| formula | symmetry | method | result |
|---|---|---|---|
| Sr<sub>2</sub>Ca<sub>3</sub>V<sub>3</sub>O<sub>13</sub> | P-1 | r2SCAN+U | computed energy band gap 2.6 eV |
| InAlO3 | R-3 | DFT-HSE06 | formation enthalpy -2.3 eV per atom |
| ordered In<sub>1.5</sub>Ga<sub>0.5</sub>O<sub>3</sub> | Ia-3 | DFT-HSE06 | computed energy band gap 2.8 eV |
| Ba<sub>5</sub>Hg<sub>3</sub>O | P4/mmm | r2SCAN+rVV10 | mean atomic volume 34 Å^3/atom |
| YAu<sub>4</sub> | I4/m | DFT-r2SCAN | modulus of rigidity (G) 28 GPa; E 77 GPa |
| La<sub>3</sub>GaN | Imma | DFT-r2SCAN | formation enthalpy -1.0 eV per atom |
| BiSc4Te3 | I4/mmm | r2SCAN+rVV10 | formation enthalpy -1.2 eV per atom |
| Mg6AgGa3 | P21/m | DFT-r2SCAN | net magnetization 0.0 μB per atom |